Compound, Symmetry, Case, Theory, Result, expt.
thortveitite (Sc2Si2O7), -, +1.2% isotropic strain within the (001) plane, DFT-PBEsol, lowest optical phonon frequency at Γ (imaginary shown as negative) 134.9 cm^-1; average ε_∞ 3.602; polarization-averaged long-wavelength refractive index 1.898, "unstrained Sc2Si2O7 (thortveitite, C2/m): refractive index = 1.756 (single crystal, at 589 nm, least principal value)"
NiAu2CuSn2, Immm, uniaxial [001] strain of +1.5%, DFT-HSE06, lowest optical phonon frequency at Γ (imaginary shown as negative) 45.50 cm^-1, -
TiNbGa6, P4/mmm, -, DFT-PBEsol, lowest optical phonon frequency at Γ (imaginary shown as negative) 90.02 cm^-1; ab-plane electron-phonon resistivity at 300 K 15.34 micro-ohm cm; 300 K lattice-scattering resistivity along c 19.03 micro-ohm cm; e-ph coupling constant 0.132; electron mean free path λ (300 K) 16.95 nm, -
GaAlN2, Pmmn, +4.5% shear strain between [010] and [001], DFT-r2SCAN, lowest optical phonon frequency at Γ (imaginary shown as negative) 169.0 cm^-1; average κ_L at 300 K 17.05 W/m·K; average lattice thermal conductivity of the isotopically pure crystal at 300 K 17.16 W/m·K, -
beta-BaZrF6, -, -, DFT-PBEsol, lowest optical phonon frequency at Γ (imaginary shown as negative) 29.26 cm^-1, -
YOsGe3, I4mm, -, DFT-HSE06, lowest optical phonon frequency at Γ (imaginary shown as negative) 92.00 cm^-1, -
In2Se, P-3m1, -, vdW-DF3-opt1, lowest optical phonon frequency at Γ (imaginary shown as negative) 83.52 cm^-1, -
KGeTaO5, C2/c, -, DFT-r2SCAN, lowest optical phonon frequency at Γ (imaginary shown as negative) 78.07 cm^-1; average ε_∞ 3.759; polarization-averaged long-wavelength refractive index 1.939, -
MgSnO2, I4mm, -, PET-OMat-S+D3(BJ) (machine-learned potential), lowest optical phonon frequency at Γ (imaginary shown as negative) 204.6 cm^-1, -
Lu2IrNi3, R-3m, -, DFT-HSE06, lowest optical phonon frequency at Γ (imaginary shown as negative) 84.54 cm^-1, -
SrIn2H2, P-3m1, -, DFT-HSE06, lowest optical phonon frequency at Γ (imaginary shown as negative) 76.01 cm^-1, -
Ca3ZnO4, Cmmm, uniaxial [001] strain of -0.8%, DFT-PBEsol, lowest optical phonon frequency at Γ (imaginary shown as negative) -60.10 cm^-1; average ε_∞ 4.257; polarization-averaged long-wavelength refractive index 2.063, -
Mn2RuC6As6, P-31m, -, DFT-r2SCAN, lowest optical phonon frequency at Γ (imaginary shown as negative) 28.91 cm^-1, -
NiCu3Al2, P-3m1, -, PET-OMat-S (machine-learned potential), lowest optical phonon frequency at Γ (imaginary shown as negative) 68.92 cm^-1, -
In2GaAlAs4, P3m1, -, DFT-r2SCAN, lowest optical phonon frequency at Γ (imaginary shown as negative) 39.09 cm^-1, -
Ti2CuAl9, P-3m1, -, EAM (force field), lowest optical phonon frequency at Γ (imaginary shown as negative) 87.39 cm^-1, -
Ti3RuAl2, P4/mmm, -, DFT-HSE06, lowest optical phonon frequency at Γ (imaginary shown as negative) 61.24 cm^-1, -
YAu4Ag2, I4/mmm, -, DFT-PBEsol, lowest optical phonon frequency at Γ (imaginary shown as negative) 48.58 cm^-1; ab-plane electron-phonon resistivity at 300 K 22.86 micro-ohm cm; 300 K lattice-scattering resistivity along c 24.86 micro-ohm cm; e-ph coupling constant 0.486; electron mean free path λ (300 K) 6.212 nm, -
NbV2Si6, C222, -, PET-MAD-S 1.6 (machine-learned potential), lowest optical phonon frequency at Γ (imaginary shown as negative) 171.0 cm^-1, -
Pd8Te, I4/mmm, "[001] axis strained by +2%, remaining dimensions unchanged", PET-OMat-S (machine-learned potential), lowest optical phonon frequency at Γ (imaginary shown as negative) 45.27 cm^-1, -
HfTi2Ga, Pmmm, -, PET-MAD-S 1.6 (machine-learned potential), lowest optical phonon frequency at Γ (imaginary shown as negative) 121.1 cm^-1, -
W3Mo5, P4/mmm, -, DFT-PBEsol, lowest optical phonon frequency at Γ (imaginary shown as negative) 73.01 cm^-1, -
CdZn4Se4Te, R3m, under 1.5 GPa pressure, Stillinger-Weber (force field), lowest optical phonon frequency at Γ (imaginary shown as negative) 37.43 cm^-1, -
InGa3PSb2As, Pmm2, "[001] axis strained by -3%, remaining dimensions unchanged", DFT (LDA), lowest optical phonon frequency at Γ (imaginary shown as negative) 49.89 cm^-1, -